Calculated properties

compound; symmetry; system; method; remark; result
amorphous silicon oxycarbide with 9% C and no H (modelled as Si42C10O64); -; reaction Si-C + NH3 → Si-NH2 + H-C of one molecule with one Si-C bond, mean over 3 typical bonds; r²SCAN on r²SCAN+rVV10 geometries; "the same calculation in r2SCAN+rVV10 missed its lab check on reaction energies; the glass is a bond-switching model"; product-state energy with the free molecule plus empty glass as the zero of energy (negative = more stable) 1.20 eV
reaction Mo(PF3)6* → Mo(PF3)5* + PF3* on Si-terminated tetragonal MoSi2(112) precovered with 15.7 Si per nm²; -; in-plane cell area 1.65 nm²; rev-vdW-DF2; "this method missed its lab check on clean surfaces' barriers; the surface itself rearranges; the layer rearranges into a lower form than its reference; the search may have missed a lower arrangement of the layer; the layer is metastable; the clean surface's cell may differ in width"; ETS(covered) − ETS(clean), both relative to the gas phase -0.86 eV
the gas-phase reaction AuMe3(OH2) → AuMe3 + H2O; -; -; PBE0-D3(BJ); this method missed its lab check; "BDE_298 60.2 kJ/mol; reaction entropy at a temperature of 298 K and a pressure of 1 bar 138 J/(mol K)"
ZrO2 (polar orthorhombic, Pca2_1) with Y on 6.25% of cation sites and O-site vacancies of which 1.56% of O sites are compensating and 1.56% uncompensated; -; 0 GPa, Zr30Y2O62 quasirandom supercell, single configuration; r²SCAN+rVV10; not checked against measurements; "unit-cell dimension a 5.276 Å; unit-cell edge b 5.074 Å; c lattice parameter 5.105 Å"
SiO2 on Ge(001); -; "Si atom (bonded to 1 H at 1.48 Å, 2 O at 1.60 to 1.63 Å and 1 Ge at 2.38 Å; 1.1 Å into the amorphous SiO2 from the interface) in a stack"; HSE06 hybrid DFT; one small model of the interface; IAO partial charge on Si in the ground state 1.19 e
SnH(C2H4)⁻ + H dissociation channel of electron attachment to an isolated SnH2(C2H4) molecule; -; -; B2GP-PLYP-D3(BJ)//ωB97X-D3(BJ); not checked against measurements; 0 K thermochemical threshold energy 1.24 eV
CH3CNH adsorbed on Rh(111); -; -; r²SCAN+rVV10//rev-vdW-DF2; "the same calculation in rev-vdW-DF2 missed its lab check; the slab's lower magnetic state isn't used"; ΔEf (vs. CH4(g), NH3(g), H2(g)) 1.36 eV
gaseous BMe2(OAc); -; name: (acetato)dimethylborane; ωB97X-D3(BJ); -; "net atomic charge of boron in the Hirshfeld scheme 0.17 e; Hirshfeld charge on each CH3 ligand -0.09 e; Hirshfeld charge on the acetato ligand 0.01 e"
tetragonal (P42/nmc) ZrO2 with Sr on 3.12% of the cation sites and compensating vacancies on 1.56% of the O sites; -; clamped to the polar phase's (001) plane at -1% biaxial strain, in its own lowest orientation, one quasi-random Zr31SrO63 cell; GGA-PBEsol; not checked against measurements; orientationally averaged ε∞ 5.50
C; Fd-3m; vacancy of C next to a vacancy of C, in its lowest form at each charge; HSE06 hybrid DFT; -; "lowest principal value of the defect elastic dipole, q = -2, Fermi energy at the valence-band maximum (expansion positive) -2.6 eV; intermediate principal value of the force dipole tensor (elastic dipole, positive for dilation of the crystal) in the -2 charge state, EF at the valence band top 1.0 eV; largest principal value of the elastic dipole tensor in charge state -2 with the Fermi level at the VBM (positive for lattice expansion) 1.0 eV"
gaseous BF(NH3); -; name: amminefluoroboron; ωB97X-D3(BJ); -; "R_B–F 1.275 Å; R_B–N 2.808 Å; F-B-N bond angle 91 degrees"
an isolated pair of neutral K and Ta atoms; -; lowest electronic state found, relative to the separate atoms; scalar-relativistic LDA; not checked against measurements; "interaction potential at an internuclear distance of 0.3 Å 7970.7 eV; interaction potential at an internuclear distance of 0.35 Å 5315.7 eV; interaction potential at an internuclear distance of 0.4 Å 3657.1 eV; interaction potential at an internuclear distance of 0.45 Å 2559.5 eV; interaction potential at an internuclear distance of 0.5 Å 1829.7 eV; interaction potential at an internuclear distance of 0.6 Å 1004.3 eV"
[Ti(C4H3O6)(OH)2(H2O)]- in aqueous media; -; "octahedral, singlet, ligand bound by 1 alcohol O and 2 carboxyl O, protonated at alcohol O; ligand, in any protonation state: L-tartrate"; B3LYP-D4/C-PCM with 12 explicit outer waters; -; "mean bond length from Ti to the ligand's alcohol O 1.892 Å; mean length of the Ti–O bonds to the ligand's carboxyl donors 2.143 Å; mean bond length ⟨Ti–OH⟩ 1.833 Å; average Ti–OH₂ bond length 2.090 Å; nHB donated to outer-shell waters 4; count of accepted hydrogen bonds from outer-sphere water 8"
wz-AlN with B on 25% of all cation sites, ordered into alternate cation layers along c; -; Al36B12N48 supercell, zero stress; DFT-LDA; -; "ε⊥(0) relative to c at fixed strain 9.40; low-frequency dielectric constant for E ∥ c, clamped cell 9.94"
N2O on amorphous SiO2 with 4.1 Si-CH3 groups/nm²; -; molecular adsorption, coverage 0.69 nm⁻²; ωB97M-V//r²SCAN+rVV10; "not checked against measurements; one small patch, and a learned potential made the glass"; energy of adsorption, negative when adsorption is favorable -0.33 eV
amorphous Si3N4 surface with 4.3 NH2 nm⁻² and 4.3 NH nm⁻²; -; reaction N-H* + SiH3Me → N-SiH2Me* + H2 (SiH3Me = methylsilane), A = 1.16 nm² per cell; optB88-vdW//r²SCAN+rVV10; "r2SCAN+rVV10 missed its lab check on barriers; its edge-sharing tetrahedra may be unusually reactive; one patch of a glass that a learned potential made; the slab has a lower form"; "Ea from the adsorbed state 1.50 eV; ΔETS (vs. separated reactants) 1.01 eV"
BN; F-43m; P on N's site, neutral, 1e20 defects/cm³; r²SCAN + T-matrix and Boltzmann transport; this method missed its lab check; "κL reduction at 300 K 37 %; increase in inverse thermal conductivity at 300 K 0.72 m K/kW"
amorphous In-Ga-Zn oxide (In:Ga:Zn = 1:3:6); -; "In atom (with a share of the trapped electrons; neighbours O at 2.23, 2.26, 2.33 and 2.43 Å; nearest metal Zn at 2.97 Å; 3.5 Å from the defect) at interstitial H (charge -1; as a hydroxyl; nearest metals Zn at 2.5 Å, Zn at 2.6 Å, In at 2.7 Å, Ga at 3.0 Å and Zn at 3.0 Å)"; r2SCAN meta-GGA; "not checked against measurements; a learned potential made the glass; it may ionize in a larger cell; metals trap two of the electrons, and in HSE06 such forms are almost never as stable as charge +1; includes a lasting rearrangement of the glass; without the cell's charged background, about 0.2 eV higher per unit of positive charge; with the core hole its sign may differ"; "initial-state contribution to the In 1s binding energy shift from the average over In atoms in the defect-free film -0.15 eV; In 1s BE shift (initial state only, same atom, defective minus pristine) -0.38 eV"
Ga2O3 in the amorphous phase; -; "Ga atom (with a share of the trapped electrons; neighbours O at 1.84, 1.89 and 1.93 Å; nearest metal Ga at 2.49 Å; 1.61 Å from the defect) at an O vacancy (charge 0; the missing O was bonded to 3 Ga; nearest metals Ga at 1.6 Å, Ga at 1.6 Å, Ga at 3.0 Å, Ga at 3.1 Å and Ga at 3.8 Å)"; r²SCAN ΔSCF; "not checked against measurements; a learned potential made the glass"; XPS chemical shift ΔEb of the Ga 2p level relative to its mean in the defect-free film -0.37 eV
gas-phase ion-pair process e⁻ + Ge(SH)4 → Ge(SH)3⁺ + SH⁻ + e⁻; -; -; B2GP-PLYP-D3(BJ)//ωB97X-D3(BJ); not checked against measurements; 0 K thermochemical threshold energy 7.85 eV
non-crystalline In–Ga–Zn oxide with [In]:[Ga]:[Zn] = 5:1:3; -; "O atom (bonded to 4 In; 3.95 Å from the defect) at interstitial H (charge -1; as a hydroxyl; nearest metals Zn at 2.6 Å, In at 2.6 Å, Zn at 3.0 Å, In at 3.0 Å and In at 3.2 Å)"; HSE06 on r²SCAN geometries; "such values missed their lab check; a learned potential made the glass; it may ionize in a larger cell; metals trap two of the electrons, and in HSE06 such forms are almost never as stable as charge +1; includes a lasting rearrangement of the glass"; oxygen-17 quadrupolar coupling C_Q 3.24 MHz
B19′ CuZr martensite; -; relaxed using the r2SCAN functional, a the shortest axis and c the longest; HSE06 + Boltzmann transport with a constant mean free path; "the same calculation in r2SCAN missed its lab check; the lattice has imaginary phonons at 295 K in one or more functionals; the mean Hall coefficient's sign depends on the scattering that is assumed"; orientation-averaged normal Hall coefficient at 295 K (low field, negative for n-type conduction) 0.652 ×10⁻¹⁰ m³/C
Mo; Im-3m; (3 2 -1)-oriented surface, unreconstructed (110) vicinal; RPBE on rescaled PBEsol geometries; not checked against measurements; workfunction 4.03 eV
amorphous In-Ga-Zn oxide (In:Ga:Zn = 1:2:1); -; "O atom (bonded to 1 In and 3 Ga; to 2 In and 2 Ga without the defect; 2.12 Å from the defect) at an O vacancy (charge 0; the missing O was bonded to 1 In and 2 Ga; nearest metals In at 1.6 Å, Ga at 1.7 Å, Ga at 2.1 Å, Ga at 3.5 Å and Ga at 3.7 Å)"; r2SCAN meta-GGA; "not checked against measurements; a learned potential made the glass; with the core hole its sign may differ"; "initial-state contribution to the O 1s binding energy shift from the average over O atoms in the defect-free film 0.03 eV; O 1s BE shift (initial state only, same atom, defective minus pristine) 0.15 eV"